GaAlTe3 (Cc) | r2SCAN | calculated density: 4.93 g cm⁻³ | formation energy ΔEcp relative to the most competing phases: 7 meV atom⁻¹ | cohesive energy of the solid: 3.12 eV per atom
Ba2GeAs2 (P21/c) | r2SCAN+rVV10 | calculated density: 5.29 g cm⁻³ | formation energy ΔEcp relative to the most competing phases: -23 meV atom⁻¹ | cohesive energy of the solid: 4.04 eV per atom
monoclinic Pt2LaGe2 (P21/c) | r2SCAN | calculated density: 11.48 g cm⁻³ | formation energy ΔEcp relative to the most competing phases: -69 meV atom⁻¹ | cohesive energy of the solid: 5.66 eV per atom | total DOS at the Fermi energy: 0.38 per eV per atom
calcium gallium oxide (Ca3Ga4O9) (Cmm2) | r2SCAN | calculated density: 4.24 g cm⁻³ | formation energy ΔEcp relative to the most competing phases: -5 meV atom⁻¹ | cohesive energy of the solid: 5.27 eV per atom
lanthanum rhodium gallium germanide (LaRhGa4Ge2) (R-3m) | r2SCAN | calculated density: 6.84 g cm⁻³ | formation energy ΔEcp relative to the most competing phases: 111 meV atom⁻¹ | total DOS at the Fermi energy: 0.34 per eV per atom
intermetallic LuPtAu2 (Pmmn) | r2SCAN | calculated density: 17.39 g cm⁻³ | formation energy ΔEcp relative to the most competing phases: 30 meV atom⁻¹ | cohesive energy of the solid: 5.02 eV per atom | total DOS at the Fermi energy: 0.29 per eV per atom
intermetallic ScCuIn2 (I4/mmm) | r2SCAN+rVV10 | calculated density: 7.34 g cm⁻³ | formation energy ΔEcp relative to the most competing phases: 11 meV atom⁻¹ | cohesive energy of the solid: 3.80 eV per atom | total DOS at the Fermi energy: 0.28 per eV per atom
NbTeSe (R3m) | vdW-DF3-opt2 | calculated density: 6.91 g cm⁻³ | formation energy ΔEcp relative to the most competing phases: 28 meV atom⁻¹ | total DOS at the Fermi energy: 1.17 per eV per atom
FeAlF5 (Immm) | r2SCAN+U | calculated density: 3.57 g cm⁻³ | formation energy ΔEcp relative to the most competing phases: 15 meV atom⁻¹
indium tin telluride (InSn2Te3) (P-3m1) | optB86b-vdW | calculated density: 6.47 g cm⁻³ | formation energy ΔEcp relative to the most competing phases: 9 meV atom⁻¹ | total DOS at the Fermi energy: 0.43 per eV per atom
calcium molybdenum oxide (Ca6MoO8) (Fm-3m) | r2SCAN | calculated density: 3.64 g cm⁻³ | formation energy ΔEcp relative to the most competing phases: 35 meV atom⁻¹ | cohesive energy of the solid: 5.72 eV per atom
InPbIO6 (P312) | r2SCAN | calculated density: 6.72 g cm⁻³ | formation energy ΔEcp relative to the most competing phases: -22 meV atom⁻¹ | cohesive energy of the solid: 3.61 eV per atom
FeBiLi4Te2O12 (P1) | r2SCAN | calculated density: 5.91 g cm⁻³ | formation energy ΔEcp relative to the most competing phases: 56 meV atom⁻¹ | cohesive energy of the solid: 4.10 eV per atom
HgAg2SiTe4 (I-42m) | r2SCAN+rVV10 | calculated density: 6.40 g cm⁻³ | formation energy ΔEcp relative to the most competing phases: 15 meV atom⁻¹ | cohesive energy of the solid: 2.84 eV per atom
yttrium nitride (Y4N3) (R-3m) | r2SCAN+D4 | calculated density: 5.48 g cm⁻³ | formation energy ΔEcp relative to the most competing phases: 23 meV atom⁻¹ | total DOS at the Fermi energy: 0.22 per eV per atom
Mg2CdZnSe4 (I-4) | r2SCAN | calculated density: 4.34 g cm⁻³ | formation energy ΔEcp relative to the most competing phases: 12 meV atom⁻¹ | cohesive energy of the solid: 3.14 eV per atom